Simulation summary

compound & symmetry & case & theory & remark & result \\
\hline
Ni$_2$PI & Cm, monoclinic & (010) face, film thickness 5.6 Å & LDA & doubtful: it includes the strain energy of another functional's geometry & surface energy γ 0.93 J m-2 \\
SnWS3Se & P3m1 & Br substituting for Se, 1 in 4 & PBE+D3(BJ) & - & substitution energy 0.97 eV \\